Simulation summary

According to optB88-vdW, rock-salt manganese(II) oxide(001) surface (10.8 Å film) (remark: not the ground state) has a DOS near E_F (about ±0.2 eV) of 0.368 states/eV per atom, a spin polarisation in the vicinity of the Fermi level of 34.07 % and a maximum spin magnetic moment on a single atom of 4.561 μ_B.
According to PBEsol, MoOs(11-20) surface (P-6m2) (6.9 Å film) has a DOS near E_F (about ±0.2 eV) of 1.007 states/eV per atom.
At the PBE level, FeB-type titanium monoboride(001) surface (4.6 Å film) shows a DOS near E_F (about ±0.2 eV) of 1.041 states/eV per atom.
At the r²SCAN level, ZrTi2N2O(110) surface (I4mm) (4.4 Å film) shows a DOS near E_F (about ±0.2 eV) of 0.531 states/eV per atom.
According to RPBE, HfWFe2(110) surface (P4/mmm) (8.5 Å film) (remark: doubtful) has a DOS near E_F (about ±0.2 eV) of 0.763 states/eV per atom, a spin polarisation in the vicinity of the Fermi level of 30.44 % and a maximum spin magnetic moment on a single atom of 1.162 μ_B.
According to PBEsol, ZrTi2N3 (I4/mmm) has a DOS near E_F (about ±0.2 eV) of 0.373 states/eV per atom.
At the PBE level, PtNiCuAl2 (P3m1) shows a DOS near E_F (about ±0.2 eV) of 0.439 states/eV per atom.
At the PBEsol level, NbWO4(100) surface (Cmmm) (7.0 Å film) shows a DOS near E_F (about ±0.2 eV) of 0.751 states/eV per atom.
According to LDA, D019 MoCo3(0001) surface (8.2 Å film) has a DOS near E_F (about ±0.2 eV) of 1.232 states/eV per atom, a spin polarisation in the vicinity of the Fermi level of -32.50 % and a maximum spin magnetic moment on a single atom of 0.619 μ_B.
According to PBEsol, Cu2NI(100) surface (C2) (7.0 Å film) (remark: doubtful: the average over energy may be far from the value at the Fermi level itself, and can even change the other way) has a DOS near E_F (about ±0.2 eV) of 0.510 states/eV per atom.
At the PBEsol level, NbReGe4(100) surface (C2/m) (12.4 Å film) shows a DOS near E_F (about ±0.2 eV) of 0.663 states/eV per atom.
At the PBEsol level, FeRu (Fd-3m) (remark: not the ground state) shows a DOS near E_F (about ±0.2 eV) of 1.251 states/eV per atom, a spin polarisation in the vicinity of the Fermi level of -10.47 % and a maximum spin magnetic moment on a single atom of 1.676 μ_B.